Simulation summary

According to G0W0@r2SCAN + r2SCAN relaxation energies, B_O in ferroelectric orthorhombic hafnia (on the 4a site with 3 Hf + 1 O neighbours at a mean 2.21 Å) (remark: the host's gap may be too narrow; not converged with the cell's size; not checked against measurements) has a trap level E_t − E_v (3+/2+) of 4.02 eV, a trap level E_t − E_v (0/1-) of 4.34 eV and a trap level E_t − E_v (1-/3-) of 4.74 eV.
At the r2SCAN+rVV10 level, Br-for-N substitution in a suspended h-BN monolayer (remark: such values missed their lab check) shows a trap level E_t − E_v (2+/1+) of -0.92 eV, a (+2/+1) charge transition level relative to the vacuum level of -6.96 eV, a trap level E_t − E_v (1+/0) of -0.20 eV, a (+1/0) charge transition level relative to the vacuum level of -6.24 eV, a trap level E_t − E_v (0/1-) of 4.71 eV and a (0/-1) charge transition level relative to the vacuum level of -1.33 eV.
At the G0W0@r2SCAN + r2SCAN relaxation energies level, C on O's site in β-Ga2O3 (C2/m) (on the 4i site with 3 Ga neighbours at a mean 1.87 Å) (remark: an unsure finite-size correction; a charge may not be stable; the host's gap may be too narrow; not converged with the cell's size; not checked against measurements) shows a trap level E_t − E_v (4+/3+) of 2.26 eV.
At the HSE06 level, Fe on S's site in free-standing monolayer 2H-WS2 (remark: such values missed their lab check) shows a trap level E_t − E_v (1+/0) of 0.88 eV, a trap depth E_c − E_t (1+/0) of 1.48 eV, a (+1/0) charge transition level relative to the vacuum level of -5.23 eV, a trap level E_t − E_v (0/1-) of 2.00 eV, a trap depth E_c − E_t (0/1-) of 0.36 eV and a (0/-1) charge transition level relative to the vacuum level of -4.11 eV.
At the HISS level, Pd_Si in quartz (silica) (P3_221) (net spin 2 μB at charge 0 and 1 μB at charge -1, in a metastable form at charge -1) (remark: the spin is unsure; a lower state was found; this method missed its lab check) shows a trap level E_t − E_v (0/1-) of 3.28 eV and a trap depth E_c − E_t (0/1-) of 5.69 eV.
At the r2SCAN level, As on O's site in monoclinic ZrO2 (P21/c) (in its lowest form at each charge) (remark: not checked against measurements) shows a trap level E_t − E_v (1+/1-) of 2.72 eV, a pressure coefficient of ε(+1/-1) − E_V of -32 meV/GPa and a d[E_C − ε(+1/-1)]/dP of 32 meV/GPa.
According to HSE06, a neighbouring pair of Se vacancies in one Se sublayer of free-standing monolayer 1T-SnSe2 (remark: depends on the cell's size; such values missed their lab check) has a trap level E_t − E_v (1+/0) of 1.01 eV, a trap depth E_c − E_t (1+/0) of 0.52 eV and a (+1/0) charge transition level relative to the vacuum level of -5.57 eV.
According to r2SCAN, Br_O in alpha-aluminum oxide (R-3c) (net spin 1 μB at charge +2 and 0 μB at charge +1, in a metastable form at charge +2) (remark: one charge is never the lowest (negative U); one charge would lose its carrier to a band; this method missed its lab check) has a trap level E_t − E_v (2+/1+) of -0.32 eV and a trap depth E_c − E_t (2+/1+) of 7.47 eV.
According to DD-r2SCAN, Ag_i in 4H-silicon carbide (P6_3mc) (net spin 1 μB at charge 0 and 0 μB at charge -1, in a metastable form at charge 0) (remark: one charge is never the lowest (negative U)) has a trap level E_t − E_v (0/1-) of 2.28 eV and a trap depth E_c − E_t (0/1-) of 1.23 eV.
At the r2SCAN level, a single Cd atom inserted into an organosilicate glass network (SiCOH) with a 2:3 ratio of methyl groups to Si atoms (mean over cells' lowest sites) (remark: not checked against measurements; the glass is a bond-switching model) shows a trap level E_t − E_v (2+/1+) of 1.70 eV and a trap level E_t − E_v (1+/0) of 2.11 eV.
At the HSE06 level, fluorine adatom on free-standing single-layer 1T-SnS2 (remark: the same atoms are lower as another defect; such values missed their lab check) shows a trap level E_t − E_v (1+/1-) of 1.42 eV, a trap depth E_c − E_t (1+/1-) of 1.11 eV and a (+1/-1) charge transition level relative to the vacuum level of -6.02 eV.
According to r2SCAN+rVV10 with HSE06 band edges, Ru_Mo in 2H-molybdenum disulphide (P6_3/mmc) (remark: less sure for a partly filled d or f shell; a charge may not be stable) has a trap level E_t − E_v (2+/1+) of 0.02 eV and a trap depth E_c − E_t (2+/1+) of 1.45 eV.
According to r2SCAN with HSE06 band edges, Ge_Ta in orthorhombic tantalum(V) nitride (on the 8f site with 6 N neighbours at a mean 2.09 Å) (remark: this method missed its lab check) has a trap level E_t − E_v (3+/2+) of 0.77 eV and a trap depth E_c − E_t (3+/2+) of 1.50 eV.
At the DD-r2SCAN level, the C_Ge–V_Ge pair in germanium (net spin 1 μB at charge -1 and 2 μB at charge -2) (remark: the spin is unsure; depends on the cell's size) shows a trap level E_t − E_v (1-/2-) of 0.37 eV and a trap depth E_c − E_t (1-/2-) of 0.34 eV.
At the r2SCAN with HSE06 band edges level, Cu_i in ordered Hf0.5Zr0.5O2 (P-1) (an ordered alloy) (remark: a lower state may be missing; less sure for a partly filled d or f shell; the host's gap may be too narrow) shows a trap level E_t − E_v (3+/2+) of 1.01 eV, a trap depth E_c − E_t (3+/2+) of 4.37 eV, a trap level E_t − E_v (2+/1+) of 2.32 eV, a trap depth E_c − E_t (2+/1+) of 3.06 eV, a trap level E_t − E_v (1+/1-) of 4.58 eV and a trap depth E_c − E_t (1+/1-) of 0.80 eV.
According to DD-RSH-CAM, B_i in cubic dysprosia (remark: a lower state may be missing; the host's gap may be too wide; this method missed its lab check; 4f levels left out) has a trap level E_t − E_v (3+/2+) of 4.80 eV, a trap depth E_c − E_t (3+/2+) of 1.93 eV, a trap level E_t − E_v (2+/1+) of 5.08 eV, a trap depth E_c − E_t (2+/1+) of 1.66 eV, a trap level E_t − E_v (1+/0) of 5.56 eV and a trap depth E_c − E_t (1+/0) of 1.17 eV.
According to r2SCAN, the C_Si–H_i pair in beta-silicon nitride (net spin 1 μB at charge -2 and 0 μB at charge -3, in a metastable form at charge -3) (remark: it has rearranged away from the named sites; one charge is never the lowest (negative U); this method missed its lab check) has a trap level E_t − E_v (2-/3-) of 3.73 eV and a trap depth E_c − E_t (2-/3-) of 1.25 eV.
According to HISS, Rh_Zn in zinc oxide (net spin 1 μB at charge +2 and 2 μB at charge +1) (remark: this method missed its lab check) has a trap level E_t − E_v (2+/1+) of 0.93 eV and a trap depth E_c − E_t (2+/1+) of 2.53 eV.
At the HSE06 level, isolated antimony adatom on an unsupported 2H-MoSe2 monolayer (remark: the defect holds the carrier little better than the perfect sheet does; such values missed their lab check) shows a trap level E_t − E_v (0/1-) of 2.12 eV, a trap depth E_c − E_t (0/1-) of -0.15 eV and a (0/-1) charge transition level relative to the vacuum level of -3.60 eV.
At the r2SCAN+rVV10 on r2SCAN geometries level, an extra Ca atom in amorphous AlN (mean over cells' lowest sites) (remark: not checked against measurements; a learned potential made the glass; a charge between them is left out, as it didn't stay on the guest) shows a trap level E_t − E_v (2+/0) of 1.64 eV.
According to DD-RSH-CAM, Ag_i in α-germanium telluride (remark: a lower state may be missing; spin-orbit coupling matters here, and is left out; less sure for a partly filled d or f shell; this method missed its lab check) has a trap level E_t − E_v (1+/1-) of 0.42 eV and a trap depth E_c − E_t (1+/1-) of 0.13 eV.
According to HSE06, the B_Si–In_Si pair in silicon (in its lowest form at each charge) (remark: the spin is unsure) has a trap level E_t − E_v (0/1-) of 0.25 eV, a pressure coefficient of ε(0/-1) − E_V of -11 meV/GPa and a d[E_C − ε(0/-1)]/dP of -6 meV/GPa.
According to dielectric-dependent range-separated hybrid r2SCAN, Hf_Te in free-standing monolayer 2H-MoTe2 (remark: such values missed their lab check) has a trap level E_t − E_v (1+/0) of 0.36 eV, a trap depth E_c − E_t (1+/0) of 1.55 eV and a (+1/0) charge transition level relative to the vacuum level of -5.04 eV.
At the HSE06 level, Cr_i in ordered Sc0.125Al0.875N (Cm) (an ordered alloy) (remark: a lower state may be missing; not converged with the cell's size; less sure for a partly filled d or f shell; the host's gap may be too narrow; this method missed its lab check) shows a trap level E_t − E_v (0/1-) of 4.61 eV and a trap depth E_c − E_t (0/1-) of 0.77 eV.
At the r2SCAN+rVV10 level, Se-substitutional Br in freestanding ML InSe (remark: a shallow level, mostly set by the cell's size; depends on the cell's size; such values missed their lab check) shows a trap level E_t − E_v (1+/0) of 1.69 eV, a trap depth E_c − E_t (1+/0) of 0.38 eV and a (+1/0) charge transition level relative to the vacuum level of -4.58 eV.
According to HSE06, interstitial Pd in wurtzite GaN (P63mc) (remark: a lower state may be missing; less sure for a partly filled d or f shell; the host's gap may be too narrow; this method missed its lab check) has a trap level E_t − E_v (2+/1+) of 0.80 eV, a trap depth E_c − E_t (2+/1+) of 2.41 eV, a trap level E_t − E_v (1+/0) of 1.09 eV and a trap depth E_c − E_t (1+/0) of 2.12 eV.
At the DD-r2SCAN level, F on O's site in cubic Sc2O3 (Ia-3) (in its lowest form at each charge) (remark: not checked against measurements) shows a trap level E_t − E_v (0/1-) of 6.05 eV, a pressure coefficient of ε(0/-1) − E_V of 20 meV/GPa and a d[E_C − ε(0/-1)]/dP of -12 meV/GPa.
At the DD-RSH-CAM level, B_i in gallium arsenide (remark: a lower state may be missing; spin-orbit coupling matters here, and is left out; this method missed its lab check) shows a trap level E_t − E_v (1+/1-) of 1.13 eV and a trap depth E_c − E_t (1+/1-) of 0.45 eV.
At the rev-vdW-DF2 level, Se-substitutional H in freestanding ML GaSe (remark: such values missed their lab check) shows a trap level E_t − E_v (1+/0) of 0.96 eV, a trap depth E_c − E_t (1+/0) of 0.90 eV, a (+1/0) charge transition level relative to the vacuum level of -5.05 eV, a trap level E_t − E_v (0/1-) of 1.17 eV, a trap depth E_c − E_t (0/1-) of 0.69 eV and a (0/-1) charge transition level relative to the vacuum level of -4.85 eV.
At the r2SCAN level, an extra Mo atom in organosilicate low-k glass (SiCOH) with one methyl group bonded to each Si (mean over cells' lowest sites) (remark: not checked against measurements; the glass is a bond-switching model) shows a trap level E_t − E_v (2+/1+) of 1.63 eV and a trap level E_t − E_v (1+/0) of 3.05 eV.
At the rev-vdW-DF2 level, freestanding 2H-WSe2 (monolayer, 2% biaxial compressive strain) with one Se interstitial inside the sheet (remark: the same atoms are lower as another defect; such values missed their lab check) shows a trap level E_t − E_v (0/1-) of 1.85 eV, a trap depth E_c − E_t (0/1-) of -0.31 eV and a (0/-1) charge transition level relative to the vacuum level of -3.38 eV.
At the dielectric-dependent range-separated hybrid r2SCAN level, S adatom on a freestanding GaS monolayer (remark: the defect holds the carrier little better than the perfect sheet does; such values missed their lab check) shows a trap level E_t − E_v (2+/1+) of 0.12 eV, a trap depth E_c − E_t (2+/1+) of 4.17 eV and a (+2/+1) charge transition level relative to the vacuum level of -7.21 eV.